Simulation summary

| formula | system | method | remark | result |
|---|---|---|---|---|
| bcc Mo(211) roughened by a half-monolayer strip of its own atoms between two straight steps | terrace width of about 13.4 Å, 73 Å² surface unit cell | LAK + Boltzmann transport | the same calculation in r2SCAN missed its lab check | 1 - p (0 for a specular surface) 0.551; one surface's contribution to (ρ − ρ0)d in a thick film, averaged over all current directions 6.53 μΩ cm nm; per-surface coefficient of the 1/thickness term in thick-film resistivity along [1-1-1], parallel to the step edges 4.52 μΩ cm nm; thick-film resistivity increase times thickness per surface for current along [01-1], perpendicular to the steps 8.52 μΩ cm nm |
| a free-standing (110) film of 6 cation layers cut from monoclinic (P21/c) HfO2 | bare | PBEsol on r2SCAN+rVV10 geometries | not checked against measurements | specific surface energy (mean of both faces) 1.52 J m⁻²; energy difference E − Em (m: bulk monoclinic P21/c phase) 598.5 meV per cation; absolute difference in E_vac between the top and bottom surfaces 0.00 eV |
| bare Ru(0001) slab | acetic acid adsorbed, 1.01 nm² surface unit cell, gas-phase pressure of 10 Pa | transition-state theory on optB88-vdW//r2SCAN+rVV10 | not checked against measurements | log10 θeq of the intact molecule at 250 °C, neglecting reactions -3.7 |
| non-crystalline SiO₂ with 4.1 surface OH groups per square nanometer | reaction C4H12NSi* + H2O → C4H13NOSi + H* at a full inhibitor layer of bis(dimethylamino)dimethylsilane (bound by SiMe2(NMe2)2 + H* → SiC4H12N* + C2H7N; 2.1 per nm²), 1.45 nm² surface unit cell, gas-phase pressure of 10 Pa | transition-state theory on rev-vdW-DF2//r2SCAN+rVV10 | r2SCAN+rVV10 missed its lab check on layers' densities and losses; one patch of a glass that a learned potential made; the loss may only thin the layer; the slab has a lower form | log10 of the site-normalised net rate (s⁻¹) at 150 °C, parallel reactions not considered -11.2; log10 of the site-normalised net rate (s⁻¹) at 250 °C, parallel reactions not considered -9.1; log10 of the site-normalised net rate (s⁻¹) at 350 °C, parallel reactions not considered -7.7; log10 of the site-normalised net rate (s⁻¹) at 450 °C, parallel reactions not considered -6.6 |
| low-density amorphous structure of InGaZnO₄ at 4.75 grams per cubic centimetre | O atom (bonded to 1 In, 1 Ga and 1 Zn; 3.21 Å from the defect) at interstitial H (charge +1; as a hydroxyl; nearest metals In at 2.6 Å, In at 2.6 Å, Ga at 2.8 Å, Zn at 3.4 Å and In at 3.5 Å) | DFT-r2SCAN | not checked against measurements; a learned potential made the glass; without the cell's charged background, about 0.2 eV higher per unit of positive charge; with the core hole its sign may differ | initial-state ΔBE(O 1s) vs. the O mean in the defect-free film -0.05 eV; initial-state ΔBE(O 1s) vs. the same atom without the defect -0.12 eV |
| CH₃C adsorbed on Si/Ti-terminated Ti₅Si₃(0001) | surface cell area 1.44 nm² | optB88-vdW//rev-vdW-DF2 | not checked against measurements; its magnetic state may differ from rev-vdW-DF2's; the program warned about an electronic state | average formation energy per adsorbate at a coverage of 2.8 nm⁻², relative to gas-phase CH₄ and H₂ 0.96 eV; average formation energy per adsorbate at a coverage of 5.6 nm⁻², relative to gas-phase CH₄ and H₂ 1.35 eV; average formation energy per adsorbate at a coverage of 6.9 nm⁻², relative to gas-phase CH₄ and H₂ 1.50 eV; average formation energy per adsorbate at a coverage of 8.3 nm⁻², relative to gas-phase CH₄ and H₂ 1.64 eV; average formation energy per adsorbate at a coverage of 9.0 nm⁻², relative to gas-phase CH₄ and H₂ 1.80 eV |
| ScCl₃ + H → ScCl₂ + HCl abstraction transition state in the gas phase | doublet PES | ωB97X-D3(BJ) | - | r_Sc–Cl (breaking bond) 2.59 Å; Sc–Cl Mayer BO (bond being broken) 0.41; forming H–Cl bond length 1.32 Å; Mayer bond order of the incipient H···Cl bond 0.85 |
| initially bare wurtzite ZnO(10-10) after substituting 2 F for each of 6.0 O per nm² | reaction O(surface) + F2(g) → 2 F(surface) + 1/2 O2(g), 1.34 nm² surface cell | HSE06//r2SCAN+rVV10 | not checked against measurements | ΔEr averaged over coverage from 0 to this value -4.89 eV |
| gas-phase dissociation HfCl2(OEt)⁺ → HfCl(OEt)⁺ + Cl | - | ωB97M-V//ωB97X-D3(BJ) | not checked against measurements | E_diss at 0 K 4.88 eV |
| splitting of surface-bound HCl into chlorine and hydrogen adatoms on the (111) face of rhodium already carrying 7.9 CO per square nanometer | surface cell area 1.01 nm² | optB88-vdW//rev-vdW-DF2 | the same calculation in rev-vdW-DF2 missed its lab check on clean surfaces' barriers | activation energy (Ea) relative to the adsorbed reactant state 0.18 eV; transition-state energy relative to the separately adsorbed products 0.96 eV |
| Si(100)-(2×1), with one H on each dimer atom | C atom (in C10H14IrO4; bonded to O and 2 C; one of 4 alike) of the adsorbed product of the step Si-H* + Ir(acac)3 → Si-Ir(acac)2* + Hacac, coverage 0.85 per nm² | r2SCAN ΔSCF on r2SCAN+rVV10 geometries | not checked against measurements; the product may have lower forms | initial-state part of the C 1s shift (relative to C bonded to O and 2 C in gaseous Ir(acac)3) 1.11 eV |
| hydroxylated monoclinic ZrO₂(-111) with 4.5 bridging OH nm⁻² | reaction O-H* + Hf(NMe2)4 → O-Hf(NMe2)3* + HNMe2 (Hf(NMe2)4 = tetrakis(dimethylamido)hafnium) at a full inhibitor layer of ethanol (bound by EtOH + OH* → C2H5O* + H2O; 4.5 per nm²), less one molecule per cell,, 1.33 nm² surface unit cell, gas-phase pressure of 10 Pa | transition-state theory on ωB97M-V//r2SCAN+rVV10 | not checked against measurements; with estimated vibrations | log10 of the site-normalised net rate (s⁻¹) at 150 °C, parallel reactions not considered 4.1; log10 of the site-normalised net rate (s⁻¹) at 250 °C, parallel reactions not considered 4.1; log10 of the site-normalised net rate (s⁻¹) at 350 °C, parallel reactions not considered 3.8 |